r2SCAN+D3(BJ) gives SnCl₃ in C2/m a d_min(Cl–first shell) of 2.311 Å and a maximum distance from Cl to its first-shell neighbors of 2.319 Å.